DFT results

We ran r²SCAN+rVV10 on MgGa2GeN4 (space group I-4) and found that its computed band gap is 2.4 eV.